First-principles data

According to r2SCAN+rVV10, ZrO$_{2}$, polar orthorhombic phase (Pca21) ((101)-oriented film under -2% epitaxial (biaxial) strain, coherent switching by the shift-across (SA) path through Pbcm) (remark: not checked against measurements) has a polarization switching barrier of 107.0 meV per formula unit, a spontaneous polarisation along c, taken as half the switched charge of 64.2 μC/cm² and a spontaneous polarization in the film thickness direction of 47.1 μC/cm².
According to DFT-r2SCAN, an O atom (bonded to 2 In and 1 Ga; 3.22 Å from the defect) at an O vacancy (charge 0; the missing O was bonded to 1 In and 2 Ga; nearest metals Ga at 1.5 Å, In at 1.9 Å, Ga at 2.4 Å, Ga at 3.3 Å and Ga at 3.7 Å) in amorphous In-Ga-Zn oxide (In:Ga:Zn = 2:3:1) (remark: not checked against measurements; a learned potential made the glass; with the core hole its sign may differ) has an O 1s binding energy shift in the initial-state approximation, relative to the O mean in the pristine film of -0.33 eV and an initial-state O 1s core-level shift (CLS) from the same atom's binding energy in the pristine structure of -0.04 eV.
According to r2SCAN+rVV10//rev-vdW-DF2, HCl adsorbed on Si-terminated CoSi$_{2}$(111) precovered with 10.8 H per nm² (supercell area of 1.12 nm²) (remark: the same calculation in rev-vdW-DF2 missed its lab check on clean surfaces) has a ΔE$_{ads}$ (negative for stable adsorption) of -0.26 eV and a shift in adsorption energy vs. the clean surface (positive if weaker) of -0.04 eV.
At the DFT-HSE06 level, threefold-coordinated Si atom bonded to two Si and one O, close to the Al$_{2}$O$_{3}$/Si(001) interface (0.6 Å into the Si from interface 1, the upper (001) face of Si against Al2O3, total charge 0, reaction: among the atoms of Si-H + HCl, a step that breaks Si-H and O-H and forms Si-Cl, Al-O and H-H) (remark: one path at one site in one model; a more direct path may be much lower; not checked against measurements) shows a TS energy vs. isolated neutral passivated site + HCl(g) of 1.38 eV.
According to r2SCAN on HSE06 geometries, a complex of Ti on the Si site and interstitial N in 4H-carborundum (No. 186) (4H polytype, charge 0, spin 1/2, on the quasi-cubic site of Si, about Cs symmetry, nucleus: C with 1 N at 1.34 Å, 2 Si at 1.85 Å and 1 Ti at 2.05 Å, 1.34 Å from the atom with the most spin) (remark: in a test radical the isotropic part was over 25% off the all-electron value) has an A$_{iso}$(¹³C) of -5.93 MHz and a ¹³C anisotropic hyperfine parameter b (A∥ = a + 2b) of 15.7 MHz.
According to r2SCAN+rVV10, a surface Hf atom (bonded to 6 O, and to Cl of the adsorbate; 2.0 Å below the adsorbate-free surface's top heavy atom; one of 3 alike) beside the adsorbed product of the step O-H* + WCl5 → O-WCl4* + HCl on hydroxylated monoclinic HfO$_{2}$($\bar{1}$11) surface (2.3 terminal OH/nm², 2.3 bridging OH/nm²) (0.76 nm⁻² coverage) (remark: the product may have lower forms) has a shortest Hf–O bond length of 2.00 Å, a largest bond length d(Hf–O) of 2.21 Å and a Hf–Cl bond length to the adsorbate of 2.73 Å.
At the DFT-PBEsol level, perovskite CaTiO3 with 1 Zn for Ti and 2 Nb for Ti in 8 formula units (lowest arrangement found, stress-free, space group P1, pseudocubic axes a ≤ b ≤ c, single domain at 0 K and fixed strain) (remark: the same calculation in r2SCAN+rVV10 missed its lab check; the cell is polar, so this may be a frozen ferroelectric's response; r2SCAN+rVV10 overestimates undoped CaTiO3's permittivity) shows an average static dielectric constant of 172, an ε$_{a}$(0) of 168, a static dielectric constant along b of 223 and an ε$_{c}$(0) of 124.
At the DFT-r2SCAN level, Ti5Si3 (P63/mcm) (Mn5Si3-type structure, in tension along [0001], other stresses relaxed) (remark: run without spin, though a magnetic state lies lower at the highest stress; past the first instability in r2SCAN) shows a [2$\bar{1}$$\bar{1}$0] lateral strain at a longitudinal tensile strain of 25% of -3.4 % and a [2$\bar{1}$$\bar{1}$0] lateral strain at a longitudinal tensile strain of 27.5% of -4.0 %.
According to r2SCAN+rVV10, the ligand transfer F* + Hacac → acac* + HF, which hands acac to a top Sr atom (originally bonded to 7 F) on SrF$_{2}$(111) facet (1.29 nm² supercell) (remark: the saddle may be that of another motion) has a change in zero-point energy from the adsorbed state to the transition state of -0.08 eV and a zero-point correction to the apparent activation barrier, measured from the separated reactants of -0.03 eV.
According to harmonic transition-state theory on optB88-vdW//rev-vdW-DF2, the reaction Mo(cyclo[CCHCHCHCH])(Cp)* → Mo(Cp)* + cyclo[CCHCHCHCH]* on Si-terminated tetragonal MoSi2(112) (remark: the same calculation in rev-vdW-DF2 missed its lab check on barriers; an adsorbate's ring lies on the surface, and has nearly left its metal) has a log10(k$_{f}$/s⁻¹) at 200 °C of 9.2, a log10(k$_{f}$/s⁻¹) at 300 °C of 10.1 and a log10(k$_{f}$/s⁻¹) at 400 °C of 10.6.
According to DFT-PBEsol, rutile TiO$_{2}$–ZrO$_{2}$ with (101) superlattice ordering (1 and 3 cation planes in turn, stress-free, space group Pc, the ideal rutile cell's axes, single domain at 0 K and fixed strain) (remark: the same calculation in r2SCAN+rVV10 missed its lab check; the cell is polar, so this may be a frozen ferroelectric's response; undoped rutile TiO2 comes out much too soft) has an average static dielectric constant of 40.7, an out-of-plane static relative permittivity of 45.8, an ε$_{a}$(0) of 36.8, a static dielectric constant along b of 41.9 and an ε$_{c}$(0) of 43.5.
At the LAK on r2SCAN geometries level, an O atom (bonded to 4 Zn at 1.96 to 2.08 Å) (the higher in coupling of 2 such) in amorphous In-Zn mixed oxide with a molar In-to-Zn ratio of 1:5 (pristine, quenched model 5) (remark: such values missed their lab check; a learned potential made the glass) shows an oxygen-17 quadrupolar coupling C_Q of -2.07 MHz.
According to RPBE, diffusive transport of hydrogen along the Σ3[1$\bar{1}$0](112) symmetric tilt GB in copper (fcc) (remark: the same calculation in r2SCAN missed its lab check) has a segregation energy relative to the most stable site in bulk Cu (negative = favourable) of -0.05 eV.
At the LAK ΔSCF on r2SCAN geometries level, a Ga atom (neighbours O at 1.81, 1.84, 1.86 and 1.90 Å; nearest metal Zn at 3.01 Å) in In-Ga-Zn oxide (amorphous, 1:3:6 metal atomic ratio) (pristine, quenched model 7) (remark: not checked against measurements; a learned potential made the glass) shows a ΔBE(Ga 2p) relative to the Ga mean in the defect-free film of 0.05 eV.
According to ωB97M-V//ωB97X-D3(BJ), gaseous Mo(cyclo[NSiH2NHSiH2])(N(CH3)2)3 has a S–T gap (E$_{triplet}$ − E$_{singlet}$) of 33.6 kJ mol⁻¹.
According to HSE06 on r2SCAN+rVV10 geometries, AlN in the NaCl (B1) structure containing 8.33% antimony on the metal sites (no applied stress, one SQS realization with cell contents Al$_{44}$Sb$_{4}$N$_{48}$) (remark: not checked against measurements) has a VBM relative to wurtzite, aligned at the anions of 0.28 eV and a conduction band edge position relative to the wurtzite conduction band edge, aligned at the anions of 0.92 eV.
At the transition-state theory with Eckart tunneling on ωB97M-V//ωB97X-D3(BJ) level, the gas-phase ligand exchange Rh(EtCp)(cod) + AlCl3 → Rh(cod)Cl + Al(EtCp)Cl2 (cod: 1,5-cyclooctadiene) (remark: not checked against measurements; in ωB97M-V at 300 °C it's limited by the products' separation, so only an upper bound; overstated, as the saddle lies below the reactants) shows a log10 per-collision reaction probability (HPL, 100 °C) of -16.5, a log10 per-collision reaction probability (HPL, 200 °C) of -12.7, a log10 per-collision reaction probability (HPL, 300 °C) of -10.2 and a log10 per-collision reaction probability (HPL, 400 °C) of -8.4.
According to DD-RSH-CAM, interstitial O in ordered ZnSe$_{0.25}$S$_{0.75}$ (No. 215) (ordered phase of the alloy) (remark: a lower state may be missing; this method missed its lab check on levels) has a luminescence band width at 300 K for capture of an electron by the defect with charge +1 of 0.56 eV.
According to rev-vdW-DF2, Mn adatom on a freestanding 2H-WS$_{2}$ monolayer (remark: its spin or shape changed in this method; not checked against measurements) has a formation energy of the neutral defect relative to α-Mn of 3.37 eV.
According to r2SCAN+rVV10 on rescaled r2SCAN geometries, interstitial Br in Ta (Im-3m) (most stable site, Br next to 6 Ta, Br taken from Br2 gas) (remark: not checked against measurements) has a dissolution energy neglecting zero-point vibrations of 3.58 eV and a solution energy including r2SCAN zero-point energy of 3.62 eV.
At the r2SCAN + one-dimensional multiphonon theory with HSE06 coupling level, a complex of Sc on the Al site and interstitial H in w-aluminium nitride (spin magnetic moments of 0 and 1 μB in charge states +1 and 0, respectively, metastable in charge state +1) (remark: one charge is never the lowest (negative U); the carrier moves to other atoms on the way, and a lower barrier may exist; one vibration describes it poorly; other routes probably dominate; such values missed their lab check badly, and real capture can be far faster) shows a direct NMP electron capture cross section, 300 K, charge state +1 of 1.8e-17 cm².
According to RPBE + harmonic transition-state theory on rescaled rev-vdW-DF2 geometries and vibrations, outward diffusion of H at the Mo(111) surface (the most weakly bound atom of an adsorbed layer of 15.5 H atoms/nm² (8 per cell), with the others left on the surface, from its most stable site up to 2.15 Å deep to that on the surface, no tunneling) (remark: not checked against measurements; a lower route may have been missed; rough, as the saddle is mainly a motion of other atoms) has a log₁₀(k/s⁻¹) at 200 °C of 11.5, a log₁₀(k/s⁻¹) at 300 °C of 11.8 and a log₁₀(k/s⁻¹) at 400 °C of 12.0.
According to r2SCAN+rVV10, EtSH adsorbed on α-cristobalite SiO2(101) with 4.9 Cl per nm² (coverage 0.61 per nm², intact) has a shortest nonbonded distance from S of the adsorbed species to Cl of the substrate surface of 3.64 Å.
At the PBEsol on HSE06 geometries level, a complex of P on the Si site and Ti on the Hf site in hafnium orthosilicate (HfSiO$_{4}$) (No. 141) (charge 0, spin 1/2, about C2v symmetry, nucleus: O with 1 Si at 1.63 Å, 1 Ti at 2.09 Å and 1 Hf at 2.21 Å, 2.09 Å from the atom with the most spin, mean of 2 alike) shows an isotropic ¹⁷O HFCC of 6.59 MHz, an axial component of the ¹⁷O hyperfine tensor, (A∥ − A$_{iso}$)/2 of -1.29 MHz and a site spin magnetisation (Voronoi-cell integration) of 0.016 electrons.
At the ωB97X-D3(BJ) level, W(CH$_{3}$)$_{6}$ + Si$_{2}$H$_{6}$ → W(SiH$_{3}$)(CH$_{3}$)$_{5}$ + SiH$_{3}$CH$_{3}$ (silylation, gas phase) shows a r(W–C) of the reacting bond in the first reactant of 2.13 Å, a Mayer bond order of the reacting W-C bond in the first reactant of 1.09, a W Hirshfeld charge (first reactant) of 0.64 e, a reactive silicon–silicon bond length in the second reactant of 2.33 Å, a Mayer bond order for the Si-Si bond of the second reactant that undergoes reaction of 0.95 and a Hirshfeld partial charge on Si at the reaction site of the second reactant of 0.2 e.
According to ωB97M-V/SMD//B3LYP-D4, NH$_{3}$-induced Si–Si bond scission in the silicon model cluster Si(SiH$_{3}$)$_{2}$(OH)–SiH$_{3}$ in the aqueous phase (associative attack at 1 molar etchant, with 3 more water molecules included explicitly) (remark: this method missed its lab check; rough, as its top isn't a saddle) has a Gibbs free energy barrier at 25 °C (largest rise from the reactants or any preceding minimum) of 117.1 kJ mol⁻¹, a log10 of the Eyring rate constant per bond (s⁻¹) at 25 °C and 1 M etchant of -7.7 and a per-bond log_10(k$_{TST}$/L mol⁻¹ s⁻¹) at 25 °C in the dilute limit of -7.7.
According to r2SCAN+rVV10, the etch step (*Si)2SiF2 + Br(g) → (*Si)SiBrF2 + *Si• (Br• breaking the Si-Si back bond; once the site has reacted with 1 F2) on mono-F-terminated Si(100)-(2×1) (one F bonded to each dimer atom) (1.18 nm² supercell) (remark: not checked against measurements; the path was followed in a higher electronic state; without the halogen atom's spin-orbit coupling) has an energy of the product relative to the separated reactants of -1.49 eV.
At the rev-vdW-DF2 level, Ru(acac)3 adsorbed on Ru(10-15) precovered with 8.9 H per nm² (1.69 nm² cell, acac: acetylacetonate) shows a nearest-neighbor distance from adsorbate Ru to surface Ru of 2.78 Å, a d(O_ads–Ru_surf), shortest of 2.04 Å, a d(C_ads–Ru_surf), shortest of 2.19 Å, a longest carbon-carbon bond length in the adsorbate of 1.51 Å, a longest Ru-O bond length in the adsorbate of 2.21 Å and a longest C-O bond length in the adsorbate of 1.42 Å.
At the HSE06 on r2SCAN geometries level, an O atom (neighbours Ga at 1.94 Å (which has 5 O), Zn at 2.02 Å (4 O), Ga at 2.03 Å (4 O), In at 2.31 Å (4 O); 1.83 Å from the defect) at an O vacancy with one H 3.8 Å away (charge 0; as H on metal; the missing O was bonded to 1 In and 2 Ga; the metals nearest to the vacant site are In at 1.5 Å, Ga at 1.8 Å, Zn at 2.3 Å, Ga at 2.8 Å and Zn at 3.7 Å) in amorphous In-Ga-Zn oxide (In:Ga:Zn = 1:2:1) (remark: not checked against measurements; a learned potential made the glass; this form is never the stable one in HSE06) shows a ¹⁷O isotropic hyperfine coupling constant of -41.9 MHz, a ¹⁷O hyperfine tensor eigenvalue closest to zero of -28.1 MHz, an intermediate-magnitude ¹⁷O A-tensor principal component of -28.3 MHz and a principal ¹⁷O HFCC (largest in magnitude) of -69.4 MHz.
According to DFT-HSE06, interstitial O near the interface of Hf$_{0.5}$Zr$_{0.5}$O$_{2}$/SiO$_{2}$ on Si(001) (0.6 Å into the Si from interface 1, the upper (001) face of Si against SiO$_{2}$, bonded to 2 Si at charge 0, bonded to 2 Si at charge -2) (remark: one site in one model; a metastable level; its rebonding leaves an atom further out short of a bond; not converged with the cell's size; its depth differs with its charge; this method missed its lab check) has a -1/-2 trap level above the silicon valence band edge of 0.87 eV, a (-1/-2) charge transition level below the CBM of Si of 0.25 eV, a -1/-2 trap level above the valence band edge of amorphous SiO$_{2}$ of 4.73 eV, an E$_{C}$ − E$_{t}$ (-1/-2, a-SiO$_{2}$) of 2.74 eV, a -1/-2 trap level above the valence band edge of amorphous Hf$_{0.5}$Zr$_{0.5}$O$_{2}$ of 3.98 eV and an E$_{C}$ − E$_{t}$ (-1/-2, a-Hf$_{0.5}$Zr$_{0.5}$O$_{2}$) of 1.33 eV.
At the r2SCAN+rVV10 on rev-vdW-DF2 geometries level, an ordered monolayer of the thiol C6H5F9S (R-SH → RS* + H*, R = 1H,1H,2H,2H-perfluorohexyl, H* on a surface anion) on rutile SnO$_{2}$, clean (110) surface (Γ = 1.86 molecules nm⁻², 2/cell) (remark: this kind of calculation missed its lab check; sensitive to the slab's thickness; such changes were mostly too negative) shows a vacuum level shift ΔE$_{vac}$ on coating, excluding band bending of -0.56 eV.
According to RPBE on r2SCAN geometries, an Nb atom inserted into amorphous W$_{50}$Si$_{20}$N$_{30}$ (seeded in the largest open-volume sites and relaxed, site-averaged) (remark: the same calculation in r2SCAN missed its lab check; a learned potential made the glass; single hops understate the barrier to diffusion) has a lowest hopping barrier (single jump) of 1.82 eV.